Calculated properties

intermetallic CuAl$_2$ [I4/mcm, no. 140], Rh substitutional on Al by DFT-r2SCAN (remark: not checked against measurements) -> solution energy of Rh relative to bulk Rh and bulk Al -0.74 eV
additional aluminum atom in an a-C:H matrix with 36 atomic percent hydrogen, +1 charge state, Fermi level at the middle of the gap, averaged over supercells using the most stable site in each by DFT-r2SCAN (remark: not checked against measurements; the glass is a bond-switching model; the glass settled further in some cells; charge or spin leaves the guest in some cells) -> insertion energy relative to bulk Al 2.09 eV, insertion energy relative to an isolated Al atom -1.50 eV
intermetallic Mo$_3$Al [Pm-3n, no. 223], one F atom captured by the Mo monovacancy, F adjacent to 1 Al and 2 Mo, including the cost of creating the Mo vacancy, relative to gas-phase F$_2$ and pure molybdenum by PBEsol on rescaled r²SCAN geometries (remark: not checked against measurements) -> heat of solution without zero-point correction 1.48 eV, zero-point-corrected dissolution energy (zero-point term from r²SCAN) 1.50 eV
tantalum aluminum carbide Ta$_2$AlC [P6$_3$/mmc, no. 194], W substitutional on Ta by PBEsol on r²SCAN geometries (remark: not checked against measurements) -> solution energy of W relative to bulk W and bulk Ta 1.03 eV
C$_{96}$H$_{54}$ model of a-C:H at 36 at% H, one N2 molecule, site of lowest insertion energy in one supercell, nearest atom of the unperturbed glass 2.33 Å from its center, tightest contact N–H 2.41 Å by PBE0-D3(BJ) on r²SCAN+rVV10 geometries (remark: not checked against measurements; the glass is a bond-switching model; for the intact gas, which may also react with the glass) -> solution energy (relative to the free gas, negative if bound) -0.06 eV
an extra Cu atom in phosphosilicate glass with one P to eight Si, charge 0, mean over cells' lowest sites by DFT-r2SCAN (remark: not checked against measurements; the glass is a bond-switching model) -> insertion energy relative to bulk Cu 2.89 eV, insertion energy relative to an isolated Cu atom -1.01 eV
intermetallic TiAl$_3$ [I4/mmm, no. 139], one C atom captured by the Ti monovacancy, C coordinated by 4 Al and 1 Ti, vacancy formation energy included, C referenced to diamond and removed Ti to elemental Ti by r²SCAN+rVV10 on rescaled r²SCAN geometries (remark: not checked against measurements; a site further from the vacancy may bind it more) -> heat of solution without zero-point correction 3.52 eV
rubidium interstitial in methylated silica glass (SiCOH) with two methyls per three silicon atoms, +1 charge state, Fermi level at the middle of the gap, averaged over supercells using the most stable site in each by DD-PBE0 on r²SCAN geometries (remark: not checked against measurements; the glass is a bond-switching model) -> insertion energy relative to an isolated Rb atom -3.24 eV
tantalum nitride Ta$_2$N [P-31m, no. 162], Si substitutional on N, energetically preferred inequivalent site, rich-limit μ set by the bulk elements or by vacancies forming spontaneously, secondary compounds excluded by optB86b-vdW on r²SCAN geometries (remark: not checked against measurements) -> dissolution energy of Si from bulk Si (Ta-rich) 2.16 eV, dissolution energy of Si from bulk Si (N-rich) 5.25 eV
titanium nitride Ti$_2$N [P4$_2$/mnm, no. 136], Ni substitutional on Ti, element-rich limits at μ$_i$ = μ$_i$(pure element) or where a vacancy formation energy reaches zero, other compounds neglected by DFT-r2SCAN (remark: not checked against measurements) -> dissolution energy of Ni from bulk Ni (Ti-rich) 2.66 eV, dissolution energy of Ni from bulk Ni (N-rich) 0.46 eV
intermetallic Al$_3$Sc [Pm-3m, no. 221], one F atom captured by the Sc monovacancy, F coordinated by 3 Al, vacancy formation energy included, F from HF releasing H$_2$, removed Sc referenced to elemental Sc by r²SCAN+rVV10 on rescaled r²SCAN geometries (remark: not checked against measurements) -> heat of solution without zero-point correction 2.28 eV, zero-point-corrected dissolution energy (zero-point term from r²SCAN) 2.21 eV
titanium boride TiB$_2$ [P6/mmm, no. 191], interstitial Cu atom by optB86b-vdW on r²SCAN geometries (remark: not checked against measurements; may not be converged with the cell's size; it pushes an atom of B off its site) -> E$_{sol}$(Cu) vs. bulk Cu 7.93 eV
titanium aluminum carbide Ti$_2$AlC [P6$_3$/mmc, no. 194], interstitial Ag atom by optB86b-vdW on r²SCAN geometries (remark: not checked against measurements) -> E$_{sol}$(Ag) vs. bulk Ag 1.18 eV
amorphous SiO2, one HF molecule, at one cell's lowest site, centred 2.78 Å from the nearest atom of the undisturbed glass, closest contact H to O 1.78 Å by PBE0-D3(BJ) on r²SCAN+rVV10 geometries (remark: not checked against measurements; a learned potential made the glass) -> solution energy (relative to the free gas, negative if bound) -0.42 eV
hydrogenated silicon nitride glass (SiN:H, H atomic fraction 20%) represented by Si$_{44}$N$_{62}$H$_{26}$, one triplet O2 molecule, site of lowest insertion energy in one supercell, nearest atom of the unperturbed glass 2.13 Å from its center, tightest contact O–H 2.15 Å by r²SCAN on r²SCAN+rVV10 geometries (remark: not checked against measurements; the glass is a bond-switching model; the search can miss sites where the gas takes an electron or reacts) -> solution energy (relative to the free gas, negative if bound) 0.42 eV
organosilicate glass (SiCOH) with 25% of its bridges as Si-CH$_2$-Si (Si$_{32}$C$_{16}$O$_{48}$H$_{32}$ model), one H2 molecule, most favorable site in one cell, center to nearest glass atom 2.84 Å before insertion, shortest contact after insertion 2.79 Å for H–H by PBE0-D3(BJ) on r²SCAN+rVV10 geometries (remark: not checked against measurements; the glass is a bond-switching model) -> solution energy (relative to the free gas, negative if bound) -0.12 eV
Cu [Fm-3m, no. 225], B–vacancy complex, boron uptake from B$_2$H$_6$ with H$_2$ evolution, at a site bordered by 12 Cu, counting the cost of creating the vacancy by PBEsol on rescaled r²SCAN geometries (remark: not checked against measurements) -> heat of solution without zero-point correction 1.81 eV, zero-point-corrected dissolution energy (zero-point term from r²SCAN) 1.40 eV
amorphous organosilicate dielectric (SiCOH) averaging 0.67 methyl groups per silicon atom (simulated as Si$_{27}$C$_{18}$O$_{45}$H$_{54}$), one Cl2 molecule, site of lowest insertion energy in one supercell, nearest atom of the unperturbed glass 2.29 Å from its center, tightest contact Cl–O 2.71 Å by PBE0-D3(BJ) on r²SCAN+rVV10 geometries (remark: not checked against measurements; the glass is a bond-switching model; for the intact gas, which may also react with the glass) -> solution energy (relative to the free gas, negative if bound) -0.41 eV
NiAl [Pm-3m], Ag on Al's site by RPBE on r²SCAN geometries (remark: not checked against measurements) -> solution energy of Ag relative to bulk Ag and bulk Al 1.74 eV
molybdenum interstitial in amorphous HfAl$_2$O$_5$, +1 charge state, Fermi level at the middle of the gap, averaged over supercells using the most stable site in each by DD-PBE0 on r²SCAN geometries (remark: not checked against measurements; a learned potential made the glass; charge or spin leaves the guest in some cells; the glass settled further in some cells) -> insertion energy relative to an isolated Mo atom -2.23 eV
an extra B atom in amorphous TiN, relaxed from the largest voids, mean over sites by PBEsol on r²SCAN geometries (remark: not checked against measurements; a learned potential made the glass) -> insertion energy relative to bulk B 0.27 eV
cobalt silicide CoSi [P2$_1$3, no. 198], one F atom captured by the Si monovacancy, F neighbouring 6 Co and 3 Si, vacancy creation included, F from HF precursor giving off H$_2$, Si removed to its elemental phase by RPBE on rescaled r²SCAN geometries (remark: not checked against measurements) -> heat of solution without zero-point correction 5.01 eV, zero-point-corrected dissolution energy (zero-point term from r²SCAN) 4.93 eV
nickel silicide Ni$_2$Si [Pnma, no. 62], one C atom captured by the Ni monovacancy, minimum-energy V_Ni site, C neighbors: 3 Ni + 3 Si, incl. E$_f$(V_Ni), μ_C from CH$_4$ consumed and H$_2$ formed, μ_Ni from elemental Ni by PBEsol on rescaled r²SCAN geometries (remark: not checked against measurements) -> heat of solution without zero-point correction 4.94 eV, zero-point-corrected dissolution energy (zero-point term from r²SCAN) 4.38 eV
molybdenum nitride MoN [Pnma, no. 62], interstitial Ti atom by RPBE on r²SCAN geometries (remark: not checked against measurements; the perfect host can distort, which makes this less sure) -> E$_{sol}$(Ti) vs. bulk Ti 5.23 eV
a-SiCN:H with 39 at.% H (modeled as Si$_{36}$N$_{22}$C$_{28}$H$_{54}$), one Ne atom, site of lowest insertion energy in one supercell, nearest atom of the unperturbed glass 2.54 Å from its center, tightest contact Ne–H 2.55 Å by r²SCAN+rVV10 (remark: not checked against measurements; the glass is a bond-switching model) -> solution energy (relative to the free gas, negative if bound) -0.15 eV, ΔZPE of dissolution 0.01 eV
interstitial Al solute atom in hydrogenated amorphous silicon carbonitride SiCN:H (21% H), +2 charge state, Fermi level at the middle of the gap, averaged over supercells using the most stable site in each by r²SCAN+rVV10 on r²SCAN geometries (remark: not checked against measurements; the glass is a bond-switching model; the guest binds to a flaw of the glass in some cells; charge or spin leaves the guest in some cells; the glass settled further in some cells) -> insertion energy relative to bulk Al -0.14 eV, insertion energy relative to an isolated Al atom -3.88 eV
additional Rh atom in carbon-doped oxide (SiCOH) with one methyl per Si atom, for q = 0, averaged over cells with only the lowest-energy site of each counted by r²SCAN+rVV10 on r²SCAN geometries (remark: not checked against measurements; the glass is a bond-switching model) -> insertion energy relative to bulk Rh 3.30 eV, insertion energy relative to an isolated Rh atom -2.49 eV
Si$_{40}$C$_{44}$H$_{60}$ model of a-SiC:H at 42 at% H, one HF molecule, most favorable site in one cell, center to nearest glass atom 2.49 Å before insertion, shortest contact after insertion 1.59 Å for H–H by r²SCAN on r²SCAN+rVV10 geometries (remark: not checked against measurements; the glass is a bond-switching model) -> solution energy (relative to the free gas, negative if bound) -0.30 eV
borophosphosilicate glass with three B and two P to 14 Si (modelled as Si28B6P4O75), one Kr atom, at one cell's lowest site, centred 3.09 Å from the nearest atom of the undisturbed glass, closest contact Kr to O 3.23 Å by r²SCAN+rVV10 (remark: not checked against measurements; the glass is a bond-switching model) -> solution energy (relative to the free gas, negative if bound) -0.25 eV, ΔZPE of dissolution 0.01 eV
Ta2C [P-3m1], Ru on Ta's site by RPBE on r²SCAN geometries (remark: not checked against measurements) -> solution energy of Ru relative to bulk Ru and bulk Ta 1.62 eV
Rh [Fm-3m, no. 225], Si substitutional by optB86b-vdW on r²SCAN geometries (remark: not checked against measurements) -> E$_{sol}$(Si) vs. bulk Si -1.27 eV
molybdenum interstitial in amorphous Cu$_{50}$Ta$_{50}$, initially placed in the largest voids and relaxed, averaged over sites by RPBE on r²SCAN geometries (remark: not checked against measurements; a learned potential made the glass) -> insertion energy relative to bulk Mo 1.05 eV, E$_{sol}$ at the TS of the minimum-barrier hop (vs. bulk Mo) 1.92 eV